Task: estimate the r²SCAN result for Tl2PuTa3O12 [R-3m].
Answer: electron DOS effective mass 1.6 m_e, CB effective density of states at 300 K 5.1e+19 cm^-3, energy separation to the next conduction band of the same spin 0.15 eV, hole effective mass m_h* 2.4 m_e, hole density-of-states effective mass 4.4 m_e and effective DOS N_v (T = 300 K) 2.3e+20 cm^-3

Q: What does r²SCAN give for La3Mg3Co2 [C2/m]?
A: The number of electrons in occupied 5d states per La atom is 2.7, the lanthanum 5d band centre (filled states only, Fermi level at zero) is -1.58 eV, the number of electrons in occupied 4f states per La atom is 0.2, the lanthanum 4f band centre (filled states only, Fermi level at zero) is -1.29 eV, the number of electrons in occupied 3d states per Co atom is 7.9 and the cobalt 3d band centre (filled states only, Fermi level at zero) is -1.84 eV.